DFT results

CoTaSi (Pnma), Ge(Si), 1 out of 8 | r2SCAN | DOS within ~0.4 eV of E_F: 0.402 states/eV per atom
VHf3S4Se4 (Pm), P(Se) (site 3 of 4), x_P = 12.5% | BEEF-vdW | DOS within ~0.4 eV of E_F: 0.270 states/eV per atom | spin polarisation near the Fermi level: 56.79 % | total spin magnetic moment of the cell: 1.04 μB | highest spin magnetic moment among all atomic sites: 0.744 μB